Simulation summary

MACE-MPA-0 (machine-learned potential) run on BaMg6Al2 in P4/mmm finished: G_VRH = 18.17 GPa, Young's modulus (Voigt–Reuss–Hill average) = 47.12 GPa, c11 = 68.18 GPa, c12 = 14.29 GPa, c13 = 35.17 GPa, c33 = 42.91 GPa
PET-OMAD-S (machine-learned potential) run on Ag7AuGe2Sb in Cm finished: ΔEf = 0.0 eV/atom
PBEsol run on Ga3Al2P5 in C2, (100) face, film 4.3 angstroms in thickness finished: valence band maximum below the vacuum level = 5.0 eV
PBEsol run on TaPt4 in I4/m finished: N(E) within ~0.2 eV of EF = 1.025 states/eV per atom, G_VRH = 106.2 GPa, Young's modulus (Voigt–Reuss–Hill average) = 283.6 GPa, c11 = 411.0 GPa, c12 = 210.7 GPa, c13 = 237.6 GPa
r²SCAN run on Bi3Sb2Se2 in P-1 finished: V/N = 32 Å³ per atom
PBEsol run on Ti8C3N2 in C2/m finished: bulk elastic modulus = 184 GPa
MACE-MPA-0 (machine-learned potential) run on NiAg2Cu4 in I4mm finished: V/N = 14 Å³ per atom
r²SCAN run on YSc2In3N6 in Cm finished: cell length a = 17.07 Å, unit-cell edge length b = 3.299 Å, c-axis length = 5.686 Å
HSE06 run on Cd3S2Te in Fdd2, I substituting for S (site 3 of 3), 1 in 8 (remark: doubtful: it includes the strain energy of another functional's geometry) finished: substitution energy E_sub = 1.4 eV
SG4 run on L12-ordered Au3Cu finished: N(E) within ~0.4 eV of EF = 0.270 states/eV per atom
TM run on Ti4Ta3NbTe4 in I4mm (remark: doubtful: it includes the strain energy of another functional's geometry) finished: ΔEf = -0.5 eV/atom
PBEsol run on Ba4La4SbAs3 in Amm2 (remark: doubtful: it relaxed to a cell whose proportions differ from the given one's by over 8%) finished: N(E) within ~0.4 eV of EF = 0.989 states/eV per atom, G_VRH = 16.38 GPa, Young's modulus (Voigt–Reuss–Hill average) = 42.86 GPa, max. Γ phonon freq. (computed cell) = 143.3 cm^-1, BaLaSb–BaLaAs mixing energy (I4/mmm endmembers as reference) = 8.087 meV atom⁻¹, Voigt-Reuss-Hill Poisson ratio ν_VRH = 0.309
PET-OMat-S (machine-learned potential) run on V3S4 in C2/m, (110) face, film 6.1 angstroms in thickness (remark: not the ground state) finished: surface energy σ = 0.8 J/m2
HLE16 run on Cu2O3 in Fdd2, (010) face, film 14.9 angstroms in thickness (remark: doubtful: the gap is so narrow that the bands may be crossed or inverted) finished: theoretical smallest direct gap = 0.148 eV
rVV10 run on HfTi4Se8Te2 in P-3m1, neutral interstitial H atom, 45-atom cell, chemical potentials of the pure elements finished: formation enthalpy = 0.4 eV
PET-OMAD-S (machine-learned potential) run on irarsite (IrAsS) in P2_13 finished: G_VRH = 102.3 GPa, Young's modulus (Voigt–Reuss–Hill average) = 254.8 GPa, c11 = 338.1 GPa, c12 = 81.61 GPa, c44 = 87.87 GPa, Voigt-Reuss-Hill Poisson ratio ν_VRH = 0.246